1. Cs2BaTe2 (Ibam): PBEsol enthalpy of formation -1.2 eV per atom
2. AuOsSc2 (P4/mmm): HSE06 enthalpy of formation -0.8 eV per atom